crystal	symmetry	system	functional	result
LiTl2CoCl6	Fm-3m	-	HSE06 hybrid DFT	calculated band gap 2.37 eV
YAlS3	Pnma, no. 62	-	r2SCAN+rVV10	net moment 0.00 μB per atom
Ba2Pd2Cd	Immm, no. 71	(010) facet	r2SCAN meta-GGA	work function 2.68 eV
Ge with 37% Si, doped with 10^19.95 cm⁻³ Ga, grown at 800 °C	-	-	HSE (25% exact exchange in Si, 33% in Ge) defect energies in mass action	log10 of the holes per cm³ 19.95; log10 of the solubility per cm³ 20.31; supersaturation -0.187 eV
⅓ As + ⅓ CF3 + ⅓ CN on Ge(111)	-	-	VASP (PBE)	grafting energy 0.257 eV per site; ionisation potential 6.78 eV
LaPdGe	Pmmn	-	r2SCAN meta-GGA	density 8.02 g/cm³; cohesive energy 4.98 eV/atom; states at Fermi level 0.509 per eV per atom
defect complex in MgO obtained by removing 2 Mg and adding 2 B, 1 C and 1 O (q = +1, configuration 209149)	-	-	our DFT code (PBEsol)	energy from the start -3.74 eV
LaBiCl6	P-6	Ca on La's site	r2SCAN+rVV10, against HSE06's band edges	defect's donor level, below the conduction-band bottom 4.30 eV; dopant's acceptor level above the valence-band top 1.11 eV; defect's deepest level, from the nearer band edge 1.11 eV